Simulation summary

[r2SCAN+rVV10] TiSnPtTe6 (Cm), -1.2% biaxial strain in the (010) plane: N(E) within ~0.2 eV of E_F = 0.179 states/eV per atom, strain energy per atom = 1.643 meV per atom, average in-plane stress (σ_xx + σ_yy)/2 (tensile > 0) = -0.730 GPa
[LDA] monoclinic Ag3Al5 (Cm, no. 8), +1% biaxial strain in the (001) plane: N(E) within ~0.2 eV of E_F = 0.277 states/eV per atom